Simulation summary

## rhombohedral CrV₃Hf₂ (R3̄m, No. 166)
HSE12s results
DOS within ~0.2 eV of E_F: 0.712 states/eV per atom

## orthorhombic CrHf₅ (Cmmm, No. 65), constrained to the Ti₅Cr lattice
DFT-HSE06 results
DOS within ~0.2 eV of E_F: 0.699 states/eV per atom

## CaYIrRh3 (R3m), +2.4% shear strain between [0001] and [1-100]
DFT-r2SCAN results
DOS within ~0.2 eV of E_F: 0.786 states/eV per atom
energy relative to the unstrained structure: 1.795 meV atom⁻¹
shear stress component: 1.321 GPa

## ThCr2Si2-type Co₂SrSi₂ (I4/mmm, No. 139), (001) plane strained biaxially by +1%
HSE12 results
DOS within ~0.2 eV of E_F: 0.183 states/eV per atom
energy relative to the unstrained structure: 2.237 meV atom⁻¹
half-trace of the in-plane stress tensor (compression negative): 2.314 GPa

## TiIn3N4 (Pm)
r2SCAN-L results
DOS within ~0.2 eV of E_F: 0.423 states/eV per atom

## tetragonal Ti₂Zr₂GeSi (P4mm, No. 99), (001) plane strained biaxially by +2%
LAK results
DOS within ~0.2 eV of E_F: 0.817 states/eV per atom
energy relative to the unstrained structure: 12.18 meV atom⁻¹
half-trace of the in-plane stress tensor (compression negative): 5.097 GPa

## orthorhombic Ir₂Nb₃Ti₃ (Pmm2, No. 25)
DFT-HSE06 results
DOS within ~0.2 eV of E_F: 0.639 states/eV per atom

## rhombohedral GeSbTe₃ (R3m, No. 160), uniaxial [11̄00] strain of -0.8%
optB88-vdW results
DOS within ~0.2 eV of E_F: 0.578 states/eV per atom
energy relative to the unstrained structure: 0.203 meV atom⁻¹
longitudinal stress in uniaxial tension (+) or compression (−): -0.300 GPa

## orthorhombic Cu₃Ba₂P (Pmm2, No. 25), constrained to the Ba₂Pd₃P lattice
r2SCAN+rVV10 results
DOS within ~0.2 eV of E_F: 0.421 states/eV per atom

## MgSc3Ru2 (P4/mmm)
DFT-PBEsol results
DOS within ~0.2 eV of E_F: 0.626 states/eV per atom
isotropically averaged Drude plasma energy: 4.652 eV
in-plane Drude plasma frequency: 4.505 eV
c-axis Drude plasma frequency: 4.932 eV
orientation-averaged ρλ product: 12.09 10⁻¹⁶ Ω m²
resistivity–mean free path product in the basal plane: 12.62 10⁻¹⁶ Ω m²

## rhombohedral Cu₃Ag₂KP₂ (R3̄m, No. 166)
DFT-r2SCAN results
DOS within ~0.2 eV of E_F: 0.065 states/eV per atom

## rhombohedral Sn₂Si₇C (R3m, No. 160), (0001) plane strained biaxially by +1.5%
DFT (LDA) results
DOS within ~0.2 eV of E_F: 0.101 states/eV per atom
energy relative to the unstrained structure: 5.171 meV atom⁻¹
half-trace of the in-plane stress tensor (compression negative): 2.799 GPa

## trigonal Mo₆N (P3̄1m, No. 162)
DFT-HSE06 results
DOS within ~0.2 eV of E_F: 0.607 states/eV per atom

## Cd2Zn3Al (R-3m)
N12 results
DOS within ~0.2 eV of E_F: 0.331 states/eV per atom

## 1T-VS₂, uniaxial [112̄0] strain of +2.4%
r2SCAN+D3(BJ) results
DOS within ~0.2 eV of E_F: 0.342 states/eV per atom
average electron speed at the Fermi level: 1.440 10⁵ m/s
spin polarization near the Fermi level: 86.91 %
largest on-site spin moment: 1.126 Bohr magnetons
energy relative to the unstrained structure: 3.921 meV atom⁻¹
longitudinal stress in uniaxial tension (+) or compression (−): 2.786 GPa

## tetragonal SnGe₃ (P4̄m2, No. 115)
MN15-L results
DOS within ~0.2 eV of E_F: 0.017 states/eV per atom